DFT results

formula  space group  theory  volume [Å³/atom]
Ac2NSeI  C2/m  r2SCAN+D3(BJ)  31.4